Simulation summary

At the r2SCAN level, Th4N5H in P2/m shows a ρ_calc of 10.11 g/cm^3, an energy relative to the most stable decomposition products of 20 meV per atom and an E_coh of 6.71 eV/atom. At the HSE06 level, BeGaSiN3 in Pna2_1 shows a cell volume per atom of 9.2 Å^3/atom. According to r2SCAN, a neutral vacant gallium site in Mn5Ga2B2 in Cmce (Ga-rich limit) has an E_f of 1.64 eV. According to r²SCAN+U, the ZnPtV2O8(001) surface in C2/m (on: cation) has an adsorption energy E_ads of H2O on a surface metal or metalloid cation of -1.77 eV, an adsorption energy E_ads of NH3 on a surface metal or metalloid cation of -2.16 eV and an adsorption energy difference (H2O minus NH3) at a metal or metalloid cation site of 0.39 eV.